Simulation summary

PBEsol ΔSCF on HSE06 geometries run on SiO2/4H-SiC (polar faces, model 4), added N atom (bonded to 3 C at 1.56 to 1.57 Å; 0.9 Å into the 4H-SiC from the interface at the Si face (0001) of 4H-SiC) at a C dangling bond (backed by three C, a C on a Si site of the top layer) with N in place of the C (charge 0; 0.9 Å into the 4H-SiC from the interface at the Si face (0001) of 4H-SiC) in a stack (remark: atoms' shifts narrowly missed their lab check; one small model of the interface) finished: N 1s XPS peak position in binding energy (4H-SiC VBM at zero, calibrated to one measured peak) = 398.31 eV
HSE06 ΔSCF on r2SCAN+rVV10 geometries run on β-Si3N4(0001) surface with 6.0 NH2 and 6.0 NH groups per nm², surface N atom (bonded to 2 H and Si, and to Hf of the adsorbate; 0.1 Å above the adsorbate-free surface's top heavy atom) beside the adsorbed product of the step Hf-N-H* + AlMe3 → Hf-N-AlMe2* + CH4 (earlier: HfCl4 binds at N-H and loses Cl as HCl, then NH3 replaces the grafted group's Cl with NH2, releasing HCl (three times)), surface coverage 0.67 nm⁻² (remark: its lab check passed, but had no case like this; the product may have lower forms) finished: N 1s XPS peak position on a binding-energy scale zeroed at the adsorbate-free surface's vacuum level and calibrated with one measured line = 402.57 eV, N 1s relative binding energy (substrate line set to zero) = 2.13 eV